[PBEsol on rescaled r²SCAN geometries] rhenium in No. 194, freestanding (0001) thin film (t = 1.12 nm), number of atomic layers: 5, T: 300 K, transport axis: [11-20] (remark: not checked against measurements): ballistic conductance per width = 18.8 G₀/nm, ballistic conductance per cross-sectional area = 1.31 ×10¹⁵ S/m², ratio to the bulk's ballistic conductance per area = 1.13, ratio to the bulk's conductivity (at the same constant relaxation time) = 1.29
[PBEsol on rescaled r²SCAN geometries] Cu3Al in Pmmn, free-standing 0.39 nm thick (010) film, with the a axis shorter than b, 3 atomic layers, both faces Al/Cu-terminated, 300 K, current along [001] (remark: not checked against measurements): ballistic conductance per width (Fermi level shifted by -0.2 eV) = 5.24 G₀/nm, ballistic conductance per width (Fermi level shifted by -0.1 eV) = 4.78 G₀/nm, ballistic conductance per width (Fermi level shifted by +0.1 eV) = 3.76 G₀/nm, ballistic conductance per width (Fermi level shifted by +0.2 eV) = 3.15 G₀/nm
[r2SCAN] diplatinum silicide in No. 139, freestanding (101) thin film (t = 0.66 nm), 6 atomic planes, Pt termination top and bottom, bulk-truncated d_12(Pt–Si) = 0.82 Å, 300 K, I ∥ [1-1-1] (remark: not checked against measurements): ballistic conductance per width (Fermi level shifted by -0.2 eV) = 4.08 G₀/nm, ballistic conductance per width (Fermi level shifted by -0.1 eV) = 4.17 G₀/nm, ballistic conductance per width (Fermi level shifted by +0.1 eV) = 4.27 G₀/nm, ballistic conductance per width (Fermi level shifted by +0.2 eV) = 4.71 G₀/nm
[r2SCAN] TiSi2 in Fddd, free-standing 1.24 nm thick (111) film, with a the shortest axis and c the longest, 20 atomic layers, both faces Si-terminated and cut 0.28 Å above the next Si layer, with 4.4 N atoms/nm² adsorbed in an ordered layer on the top face, 300 K, current along [10-1] (remark: not checked against measurements): ballistic conductance per width = 5.58 G₀/nm, ballistic conductance per cross-sectional area = 0.349 ×10¹⁵ S/m², ratio to the bulk's ballistic conductance per area = 0.598, ratio to the bulk's conductivity (at the same constant relaxation time) = 0.285
[PBEsol + non-self-consistent spin-orbit coupling on rescaled r²SCAN geometries] tantalum(III) nitride in No. 225, freestanding (100) thin film (t = 0.44 nm), number of atomic layers: 2, T: 300 K, transport axis: [011] (remark: not checked against measurements): ballistic conductance per width = 10.1 G₀/nm, ballistic conductance per cross-sectional area = 1.79 ×10¹⁵ S/m², ratio to the bulk's ballistic conductance per area = 1.14, ratio to the bulk's conductivity (at the same constant relaxation time) = 0.870
[PBEsol on rescaled r²SCAN geometries] Al-Hf compound Al3Hf in No. 139, freestanding (112) thin film (t = 2.35 nm), D0₂₂ structure, 10 atomic layers, 300 K, current along [1-10] (remark: not checked against measurements): ballistic conductance per width (Fermi level shifted by -0.2 eV) = 9.24 G₀/nm, ballistic conductance per width (Fermi level shifted by -0.1 eV) = 8.98 G₀/nm, ballistic conductance per width (Fermi level shifted by +0.1 eV) = 8.37 G₀/nm, ballistic conductance per width (Fermi level shifted by +0.2 eV) = 8.17 G₀/nm
[PBEsol + non-self-consistent spin-orbit coupling on rescaled r²SCAN geometries] AuAl2 in Fm-3m, free-standing 1.49 nm thick (110) film, 7 atomic layers, 300 K, current along [001] (remark: not checked against measurements): ballistic conductance per width = 9.68 G₀/nm, ballistic conductance per cross-sectional area = 0.505 ×10¹⁵ S/m², ratio to the bulk's ballistic conductance per area = 0.764, ratio to the bulk's conductivity (at the same constant relaxation time) = 0.467
[r2SCAN] tantalum disilicide in No. 180, freestanding (10-11) thin film (t = 1.13 nm), 29 atomic planes, both surfaces truncated at the Si plane 0.67 Å above the next Si plane, current in the [1-210] direction at 300 K (remark: not checked against measurements): ballistic conductance per width = 3.75 G₀/nm, ballistic conductance per cross-sectional area = 0.258 ×10¹⁵ S/m², ratio to the bulk's ballistic conductance per area = 0.691, ratio to the bulk's conductivity (at the same constant relaxation time) = 0.345
[r2SCAN] moly disilicide in No. 139, freestanding (101) thin film (t = 1.19 nm), conduction along [010] at 300 K, slab of 12 atomic layers cleaved to leave Si 0.99 Å above the underlying Mo plane on each face, ordered array of 7.4 H adatoms per nm² on the upper face (remark: not checked against measurements): ballistic conductance per width (Fermi level shifted by -0.2 eV) = 6.09 G₀/nm, ballistic conductance per width (Fermi level shifted by -0.1 eV) = 5.67 G₀/nm, ballistic conductance per width (Fermi level shifted by +0.1 eV) = 4.35 G₀/nm, ballistic conductance per width (Fermi level shifted by +0.2 eV) = 4.39 G₀/nm
[PBEsol on rescaled r²SCAN geometries] CoSi in P213, free-standing 1.75 nm thick (100) film, 32 atomic layers, both faces Co/Si-terminated and cut 0.87 Å above the next Co/Si layer, with 5.2 F atoms/nm² adsorbed in an ordered layer on the top face, 300 K, current along the less conductive in-plane <100> axis (remark: not checked against measurements; functionals differ widely on its moments): ballistic conductance per width = 4.14 G₀/nm, ballistic conductance per cross-sectional area = 0.183 ×10¹⁵ S/m², ratio to the bulk's ballistic conductance per area = 2.42, ratio to the bulk's conductivity (at the same constant relaxation time) = 1.73, ratio to the clean film's ballistic conductance (along the same crystal direction) = 0.927
[r2SCAN] NbP in I41md, free-standing 0.66 nm thick (112) film, 6 atomic layers, unlike faces with the top one Nb-terminated, with 3.4 Cl atoms/nm² adsorbed in an ordered layer on the top face, 300 K, current along [11-1] (remark: not checked against measurements; magnetic here, unlike the bulk, perhaps spuriously; functionals differ widely on its moments): ballistic conductance per width = 1.71 G₀/nm, ballistic conductance per cross-sectional area = 0.202 ×10¹⁵ S/m², ratio to the bulk's ballistic conductance per area = 5.70, ratio to the bulk's conductivity (at the same constant relaxation time) = 3.16, share of the ballistic conductance in the majority spin channel = 63 %, ratio to the clean film's ballistic conductance (along the same crystal direction) = 1.33
[PBEsol + non-self-consistent spin-orbit coupling] platinum in No. 225, freestanding (111) thin film (t = 1.13 nm), 5-atomic-layer slab, ordered H adsorption on the top side at a coverage of 7.5 × 10¹⁴ atoms/cm², conduction along [10-1] at 300 K (remark: not checked against measurements): ballistic conductance per width (Fermi level shifted by -0.2 eV) = 20.3 G₀/nm, ballistic conductance per width (Fermi level shifted by -0.1 eV) = 21.1 G₀/nm, ballistic conductance per width (Fermi level shifted by +0.1 eV) = 16.7 G₀/nm, ballistic conductance per width (Fermi level shifted by +0.2 eV) = 15.1 G₀/nm
[RPBE on rescaled r²SCAN geometries] ditantalum silicide in No. 140, freestanding (101) thin film (t = 1.17 nm), 18 atomic planes, Ta termination top and bottom, bulk-truncated d_12(Ta–Si) = 0.34 Å, 300 K, I ∥ [1-1-1] (remark: not checked against measurements): ballistic conductance per width (Fermi level shifted by -0.2 eV) = 4.63 G₀/nm, ballistic conductance per width (Fermi level shifted by -0.1 eV) = 4.41 G₀/nm, ballistic conductance per width (Fermi level shifted by +0.1 eV) = 4.20 G₀/nm, ballistic conductance per width (Fermi level shifted by +0.2 eV) = 4.54 G₀/nm
[PBEsol + non-self-consistent spin-orbit coupling on rescaled r²SCAN geometries] triniobium aluminide in No. 223, freestanding (100) thin film (t = 1.5 nm), transport at 300 K along the in-plane <100> axis of higher resistivity, slab of 11 atomic layers ending in Al/Nb planes on both sides (remark: not checked against measurements; functionals differ widely on its moments): ballistic conductance per width (Fermi level shifted by -0.2 eV) = 7.99 G₀/nm, ballistic conductance per width (Fermi level shifted by -0.1 eV) = 7.47 G₀/nm, ballistic conductance per width (Fermi level shifted by +0.1 eV) = 6.74 G₀/nm, ballistic conductance per width (Fermi level shifted by +0.2 eV) = 6.67 G₀/nm
[PBEsol on rescaled r²SCAN geometries] zirconium disilicide in No. 63, freestanding (001) thin film (t = 0.73 nm), number of atomic layers: 4, T: 300 K, transport axis: [1-10] (remark: not checked against measurements): ballistic conductance per width = 4.53 G₀/nm, ballistic conductance per cross-sectional area = 0.482 ×10¹⁵ S/m², ratio to the bulk's ballistic conductance per area = 2.00, ratio to the bulk's conductivity (at the same constant relaxation time) = 2.30
[RPBE on rescaled r²SCAN geometries] ScAl in Pm-3m, free-standing 3.02 nm thick (111) film, 31 atomic layers, both faces Al-terminated, 300 K, current along [10-1] (remark: not checked against measurements): ballistic conductance per width = 9.76 G₀/nm, ballistic conductance per cross-sectional area = 0.248 ×10¹⁵ S/m², ratio to the bulk's ballistic conductance per area = 0.639, ratio to the bulk's conductivity (at the same constant relaxation time) = 0.437
[r2SCAN] osmium in No. 194, freestanding (0001) thin film (t = 0.65 nm), 3-atomic-layer slab, ordered N adsorption on the top side at a coverage of 7.7 × 10¹⁴ atoms/cm², conduction along [11-20] at 300 K (remark: not checked against measurements): ballistic conductance per width (Fermi level shifted by -0.2 eV) = 8.43 G₀/nm, ballistic conductance per width (Fermi level shifted by -0.1 eV) = 9.29 G₀/nm, ballistic conductance per width (Fermi level shifted by +0.1 eV) = 9.34 G₀/nm, ballistic conductance per width (Fermi level shifted by +0.2 eV) = 8.88 G₀/nm
[PBEsol + non-self-consistent spin-orbit coupling on rescaled r²SCAN geometries] Os-Al compound Os2Al3 in No. 139, freestanding (101) thin film (t = 0.36 nm), 6 atomic planes, both surfaces truncated at the Al plane 0.59 Å above the next Al plane, current in the [1-1-1] direction at 300 K (remark: not checked against measurements): ballistic conductance per width = 1.30 G₀/nm, ballistic conductance per cross-sectional area = 0.277 ×10¹⁵ S/m², ratio to the bulk's ballistic conductance per area = 0.961, ratio to the bulk's conductivity (at the same constant relaxation time) = 0.587
[PBEsol + non-self-consistent spin-orbit coupling on rescaled r²SCAN geometries] TaC in Fm-3m, free-standing 1.79 nm thick (100) film, 8 atomic layers, 300 K, current along [011] (remark: not checked against measurements): ballistic conductance per width (Fermi level shifted by -0.2 eV) = 21.1 G₀/nm, ballistic conductance per width (Fermi level shifted by -0.1 eV) = 21.9 G₀/nm, ballistic conductance per width (Fermi level shifted by +0.1 eV) = 24.0 G₀/nm, ballistic conductance per width (Fermi level shifted by +0.2 eV) = 25.2 G₀/nm
[RPBE on rescaled r²SCAN geometries] Ti in P63/mmc, free-standing 1.16 nm thick (0001) film, 5 atomic layers, 300 K, current along [1-100] (remark: not checked against measurements; functionals differ widely on its moments): ballistic conductance per width (Fermi level shifted by -0.2 eV) = 9.78 G₀/nm, ballistic conductance per width (Fermi level shifted by -0.1 eV) = 8.49 G₀/nm, ballistic conductance per width (Fermi level shifted by +0.1 eV) = 10.5 G₀/nm, ballistic conductance per width (Fermi level shifted by +0.2 eV) = 14.0 G₀/nm
[RPBE on rescaled r²SCAN geometries] Ru in P63/mmc, free-standing 0.68 nm thick (11-20) film, 5 atomic layers, with 5 H atoms/nm² adsorbed in an ordered layer on the top face, 300 K, current along [1-100] (remark: not checked against measurements; functionals differ widely on its moments): ballistic conductance per width (Fermi level shifted by -0.2 eV) = 5.75 G₀/nm, ballistic conductance per width (Fermi level shifted by -0.1 eV) = 6.37 G₀/nm, ballistic conductance per width (Fermi level shifted by +0.1 eV) = 5.26 G₀/nm, ballistic conductance per width (Fermi level shifted by +0.2 eV) = 5.30 G₀/nm
[PBEsol + non-self-consistent spin-orbit coupling on rescaled r²SCAN geometries] NbAs in I41md, free-standing 1.13 nm thick (112) film, 10 atomic layers, unlike faces with the top one Nb-terminated, with 3.2 N atoms/nm² adsorbed in an ordered layer on the top face, 300 K, current along [1-10] (remark: not checked against measurements; functionals differ widely on its moments): ballistic conductance per width (Fermi level shifted by -0.2 eV) = 2.42 G₀/nm, ballistic conductance per width (Fermi level shifted by -0.1 eV) = 1.84 G₀/nm, ballistic conductance per width (Fermi level shifted by +0.1 eV) = 2.25 G₀/nm, ballistic conductance per width (Fermi level shifted by +0.2 eV) = 2.35 G₀/nm
[RPBE on rescaled r²SCAN geometries] Cu-Al compound Cu2Al3 in No. 164, freestanding (11-20) thin film (t = 0.41 nm), number of atomic layers: 2, T: 300 K, transport axis: [0001] (remark: not checked against measurements): ballistic conductance per width = 3.59 G₀/nm, ballistic conductance per cross-sectional area = 0.666 ×10¹⁵ S/m², ratio to the bulk's ballistic conductance per area = 1.09, ratio to the bulk's conductivity (at the same constant relaxation time) = 1.05